DFT results

tetragonal Sn2Co [No. 140], uniaxially strained by +3% along [110], zero transverse strain by CHGNet 0.3.0 (machine-learned potential) → energy relative to the unstrained cell 4.793 meV/atom, uniaxial stress, positive in tension 2.599 GPa
trigonal Al2GaScN4 [No. 156] by PBEsol on HSE06 bands + spin-orbit coupling → hole mobility at 300 K (in the basal plane) 31.72 cm²/(V s), hole mobility at 300 K (along c) 0.086 cm²/(V s), hole mobility at 300 K (along the stress) 0.086 cm²/(V s), hole mobility at 300 K (across the stress, on average) 31.72 cm²/(V s)
orthorhombic ordered Ge0.5Si2.5C [No. 25], uniaxial strain ε = +2.4% along [100] by HISS → lowest optical phonon at the zone centre (negative if imaginary) 117.3 cm⁻¹
Pb2GeSn [P3m1] by vdW-DF3-opt1 → volume 35.0 Å³ per atom
InP [P4/nmm] by LDA (VWN) (remark: doubtful) → density of states within about 0.2 eV of the Fermi level 0.367 states/eV per atom, mean Fermi velocity 3.565 10⁵ m/s
FrCuS [Cmcm] by PET-MAD-S 1.6+D3(BJ) (machine-learned potential) (remark: without LO-TO splitting) → top optical phonon 416 cm⁻¹
YTiC [P4/nmm] by DFT-PBEsol → elastic constant C33 180.2 GPa, elastic constant C44 70.35 GPa, Poisson's ratio (Hill average) 0.249, longitudinal speed of sound in a polycrystal 6.496 km/s, transverse speed of sound in a polycrystal 3.756 km/s, elastic Debye temperature 481.4 K
cubic ReO3 [Pm-3m], at 12 GPa by HSEsol → lowest optical phonon at the zone centre (negative if imaginary) 392.2 cm⁻¹
M'-LuTaO4 [P2/c], -1.2% biaxial strain in the (100) plane by HSE06+BSE (remark: doubtful) → binding energy of the lowest direct exciton 1.030 eV, energy of the lowest bright exciton 5.168 eV, refractive index at 589 nm with excitons 2.207
Mg3ZnHg2O6 [Pm] by DFT-HSE06 → density 7.394 g/cm³, mean distance to the nearest neighbour 2.037 Å, lattice constant a 5.411 Å, lattice constant b 3.125 Å, lattice constant c 8.632 Å, β of the conventional cell 102.1 °
monoclinic AlCa2F8 [No. 12], sheared by +1.5% between the [100] and [010] axes by DFT-PBEsol → density of states within about 0.4 eV of the Fermi level 1.066 states/eV per atom, energy relative to the unstrained cell 0.141 meV/atom, shear stress 0.239 GPa
hexagonal IrNaTe2 [No. 194] by DFT-r2SCAN → density 7.488 g/cm³, mean distance to the nearest neighbour 2.844 Å, lattice constant a 4.041 Å, lattice constant c 14.75 Å, mean distance from the Na site to its 6 nearest neighbours 3.315 Å
tetragonal Cd2HgS2Se [No. 119] by DFT-r2SCAN → energy of formation -0.58 eV per atom
Ba3SrCd2S6 [Cm] by PET-OMat-S (machine-learned potential) (remark: without LO-TO splitting) → top optical phonon 259 cm⁻¹
VGe2W3 [P4/mmm] by AM05 → energy of formation 0.17 eV per atom
rhombohedral HgPb3Se2Te2 [No. 160] by DFT-r2SCAN → hole mass (harmonic mean over directions) 0.533 m_e
tetragonal NiPtCo2 [No. 139], -3% equibiaxial strain in (100) by PET-OMat-S (machine-learned potential) → volume 11.7 Å³ per atom
hexagonal BN [No. 187] by HSE06+BSE → binding energy of the lowest direct exciton 0.654 eV, energy of the lowest bright exciton 5.117 eV, refractive index at 589 nm with excitons 2.185 [experiment: BN (cubic, F-43m): refractive index = 2.12; BN (hBN, P63/mmc): exciton binding energy = 149 meV (single crystal, optical absorption and cathodoluminescence)]
MgGaP [P4/nmm] by DFT-HSE06 → density of states within about 0.4 eV of the Fermi level 0.268 states/eV per atom
rhombohedral HgGeCl6 [No. 148] by DFT-PBEsol (remark: doubtful: two programs disagree under PBEsol) → transverse speed of sound in a polycrystal 1.115 km/s, elastic Debye temperature 131.7 K
tetragonal Mo4W2TaTi [No. 123] by DFT-PBEsol → bulk modulus 261 GPa
monoclinic ScLaNa2SeS3 [No. 6], +2% equibiaxial strain in (010) by r2SCAN50 → volume 24.1 Å³ per atom
Mg2La2Sb2N [I4/mmm] by DFT-PBEsol → bulk modulus 66 GPa
CaMgBiI [R-3m] by HISS+SOC → theoretical smallest direct gap 1.854 eV
Na2AgCl3 [Immm], -1% biaxial strain in the (001) plane by DFT-PBEsol (remark: without LO-TO splitting) → top optical phonon 210 cm⁻¹
Au3CuCl4 [I-42m] by DFT-PBEsol → volume 23.3 Å³ per atom
monoclinic ZnCd3Mg2O6 [No. 5] by r2SCAN+D3(BJ) → highest zone-centre vibration of the computed cell 649.5 cm⁻¹, energy of mixing from Mg5ZnO6 and Cd5ZnO6 in the P-4m2 structure 3.853 meV/atom
cubic Co2MnGe [No. 225], at 10 gigapascals by DFT-HSE06 → lowest optical phonon at the zone centre (negative if imaginary) 236.4 cm⁻¹
triclinic NbZnLaBaO6 [No. 1] by SevenNet-0 (machine-learned potential) (remark: without LO-TO splitting) → top optical phonon 714 cm⁻¹
Ru2RhNiAl4 [Pmm2], -1% uniaxial strain along [100] by HISS → volume 12.6 Å³ per atom
orthorhombic PbSn3Mo2 [No. 42] by DFT-HSE06 → density of states within about 0.2 eV of the Fermi level 0.277 states/eV per atom
cubic Laves phase Cr2Nb, uniaxially strained by +1.6% along [001], zero transverse strain by DFT-PBEsol → density of states within about 0.2 eV of the Fermi level 1.169 states/eV per atom, energy relative to the unstrained cell 3.458 meV/atom, uniaxial stress, positive in tension 5.085 GPa